Computed values

Formula	System	Theory	Remark	ν̃_harm [cm^-1]
hydroxylated m-HfO2(-111) surface (OH coverage: 2.3 nm⁻² terminal, 2.3 nm⁻² bridging)	gain peak (mostly the symmetric C-H stretch of CH3 bonded to C; the higher in wavenumber of 2 such) in the infrared difference spectrum (after less before, reacting groups only, field normal to the surface, 20 cm-1 line width) of the step O-H* + GaEt3 → O-GaEt2* + C2H6, 1.3 nm² per periodic cell	r²SCAN+rVV10	such values missed their lab check in r2SCAN+rVV10; the product may have lower forms	2995